{"compound": "Sr2ZrSnS6", "space_group": "P-3m1", "method": "MACE-MPA-0 (machine-learned potential)", "C11 [GPa]": 47.52, "C12 [GPa]": 48.81, "C13 [GPa]": 9.46, "C33 [GPa]": 89.77, "C44 [GPa]": -50.96}
{"compound": "Cu11Ni", "space_group": "P-6m2", "method": "PET-OMat-S (machine-learned potential)", "lowest zone-center optical phonon frequency (negative if imaginary) [1/cm]": 27.86}
{"compound": "NbSSe", "system": "nanosheet", "method": "DFT-r2SCAN", "remark": "doubtful", "vacuum work function [eV]": 5.8}
{"compound": "silica (SiO2)", "space_group": "P3_221", "system": "at 9 GPa", "method": "DFT-HSE06", "calculated bandgap energy [eV]": 8.3, "experimental value": "SiO2 (quartz, P3121) at ambient pressure: band gap 9.0 eV (approximate)"}
{"compound": "α-V2O5", "space_group": "Pmmn", "system": "-1.2% biaxial strain in the (001) plane", "method": "DFT-PBEsol", "calculated bandgap energy [eV]": 1.8, "experimental value": "unstrained V2O5 (Pmmn): band gap 2.2 eV (indirect)"}
{"compound": "MgGeN2", "space_group": "P-6m2", "method": "DFT-PBE", "average volume per atom [A^3/atom]": 11}
{"compound": "Mg3GaP", "space_group": "Pm-3m", "method": "DFT-PBEsol", "lowest zone-center optical phonon frequency (negative if imaginary) [1/cm]": -90.47}
{"compound": "Y4Ga3BN8", "space_group": "Pm", "method": "DFT-PBEsol", "effective mass of electrons [m_e]": 0.27}
{"compound": "HfSSe", "system": "nanosheet", "method": "DFT-HSE06", "remark": "doubtful", "ionization potential (IP) [eV]": 6.2}
{"compound": "orthorhombic cesium lead bromide", "system": "+1% uniaxial strain along [100]", "method": "DFT-r2SCAN", "effective mass of electrons [m_e]": 0.72}
{"compound": "YScGa4N6", "space_group": "Cm", "system": "-1.6% biaxial strain in the (100) plane", "method": "DFT-r2SCAN", "lattice parameter along the a axis [angstrom]": 5.915, "unit-cell edge length b [angstrom]": 9.953, "length of lattice vector c [angstrom]": 5.139, "theoretical density [g cm⁻³]": 5.454, "average nearest-neighbor distance [angstrom]": 1.978, "distance from scandium to the closest atom in its first coordination shell [angstrom]": 2.105}
{"compound": "BST50 (BaSrTi2O6)", "space_group": "Fm-3m", "method": "DFT-PBE", "remark": "doubtful: it includes the strain energy of another functional's geometry", "formation enthalpy [eV/atom]": -3.1}
{"compound": "zirconium nitride (ZrN)", "space_group": "P6_3/mmc", "system": "+0.75% biaxial strain in the (10-10) plane", "method": "DFT-PBE", "lowest zone-center optical phonon frequency (negative if imaginary) [1/cm]": 163.0}
{"compound": "GeZn3O4", "space_group": "P3m1", "method": "SevenNet-0 (machine-learned potential)", "remark": "without LO-TO splitting", "highest phonon wavenumber at q = 0 (without LO–TO splitting) [1/cm]": 521}
{"compound": "Mg2TiGeS6", "space_group": "R3", "method": "DFT-PBE", "average volume per atom [A^3/atom]": 20}
{"compound": "CuBr2", "space_group": "P4/mmm", "method": "GFN1-xTB (tight binding)", "density of states N(E) averaged over approximately E_F ± 0.2 eV [states/eV per atom]": 0.508, "average Fermi velocity [10⁵ m/s]": 4.090, "C11 [GPa]": 149.6, "C12 [GPa]": 44.98, "C13 [GPa]": 2.05, "C33 [GPa]": 20.51}